DFT results

We ran r²SCAN on the (0001) surface of Zn11I2O18 (P-3) and found that its valence band maximum below the vacuum level is 8.38 eV.
When the (100) surface of Sr2ZnHfO5 (Ima2) is calculated with r²SCAN, the valence band maximum below the vacuum level is 5.33 eV.
We ran r2SCAN+rVV10 on CuBS2 (0 1 0) (Pna21) and found that its valence band maximum below the vacuum level is 5.56 eV.
We ran r2SCAN+rVV10 on the (001) surface of Tl2ThTe3 (P21/m) and found that its valence band maximum below the vacuum level is 4.61 eV.
When Rh3YO6 (1 0 -1) (C2/m) is calculated with r²SCAN, the valence band maximum below the vacuum level is 4.40 eV.
We ran r2SCAN+rVV10 on SnTiZn2N4 (0 1 0) (Pmn21) and found that its valence band maximum below the vacuum level is 5.87 eV.
We ran r2SCAN+rVV10 on HP3-silicon disulfide (1 1 0) and found that its valence band maximum below the vacuum level is 7.00 eV.
We ran r2SCAN+rVV10 on ordered In0.75Ga0.25N (1 0 2) (I-42m) and found that its valence band maximum below the vacuum level is 5.48 eV.
We ran r2SCAN+rVV10 on Al2BaTe4 (1 0 0) (P4/nbm) and found that its valence band maximum below the vacuum level is 5.76 eV.
When VInMg2N4 (1 0 2) (I-42m) is calculated with r2SCAN+rVV10, the valence band maximum below the vacuum level is 4.37 eV.
We ran r²SCAN on silicon carbide (11-20) (R3m) and found that its valence band maximum below the vacuum level is 5.60 eV. In experiments on SiC (phase not stated), the ionisation energy is 6.46 eV (p-type; sum of electron affinity and band gap).
When the (100) surface of Cu2Ti5O12 (P21/c) is calculated with r2SCAN+U+rVV10, the valence band maximum below the vacuum level is 5.97 eV.
When lanthanum tantalate (0 0 1) (Pbca) is calculated with r²SCAN, the valence band maximum below the vacuum level is 5.38 eV.
We ran r2SCAN+D4 on GeSeS (1 0 0) (P-1) and found that its valence band maximum below the vacuum level is 6.25 eV.
When Ca3Ba2Si2N6 (0 0 1) (P-1) is calculated with r²SCAN, the valence band maximum below the vacuum level is 2.00 eV.
We ran r²SCAN on AuPbAgO2 (2 1 1) (C2/c) and found that its valence band maximum below the vacuum level is 5.17 eV.
We ran r2SCAN+rVV10 on GaS2 (0 1 0) (P-1) and found that its valence band maximum below the vacuum level is 5.34 eV.
We ran r²SCAN on HfNa2TeO6 (1 1 0) (P21/c) and found that its valence band maximum below the vacuum level is 5.69 eV.
We ran r²SCAN on Cd2Ag2P3S9 (0 0 1) (C2/m) and found that its valence band maximum below the vacuum level is 6.35 eV.
We ran r2SCAN+rVV10 on thallium(I) sulfide (0001) (P63/mmc) and found that its valence band maximum below the vacuum level is 4.51 eV.
When BiAsO3 (1 0 0) (P21/c) is calculated with r²SCAN, the valence band maximum below the vacuum level is 5.90 eV.
When 3R-copper scandium oxide (01-12) is calculated with r²SCAN, the valence band maximum below the vacuum level is 4.75 eV.
When HfAgCsTe3 (1 0 -1) (P21/m) is calculated with r2SCAN+rVV10, the valence band maximum below the vacuum level is 1.75 eV.
We ran r²SCAN on BiNaSe2 (1 0 1) (P41212) and found that its valence band maximum below the vacuum level is 4.97 eV.
When manganese chromite (1 0 0) (Fd-3m) is calculated with r2SCAN+U, the valence band maximum below the vacuum level is 4.88 eV.
We ran r2SCAN+rVV10 on Pa3CsO8 (0 1 0) (Cmcm) and found that its valence band maximum below the vacuum level is 5.23 eV.
We ran r²SCAN on the (11-22) surface of CsZnP (P63/mmc) and found that its valence band maximum below the vacuum level is 2.76 eV.
When cuspidine-type Ga2La4O9 (0 1 1) is calculated with r²SCAN, the valence band maximum below the vacuum level is 4.93 eV.
We ran r²SCAN on silver antimonate (0 0 1) (Pmma) and found that its valence band maximum below the vacuum level is 4.64 eV.
We ran r2SCAN+rVV10 on Sn3MgCa2Te6 (01-14) (P-3m1) and found that its valence band maximum below the vacuum level is 4.18 eV.
When MgCa6O7 (3-2-12) (R-3) is calculated with r²SCAN, the valence band maximum below the vacuum level is 4.30 eV.
We ran r²SCAN on TaPr2LiO6 (1 0 -1) (P21/c) (remark: 4f levels left out) and found that its valence band maximum below the vacuum level is 5.68 eV.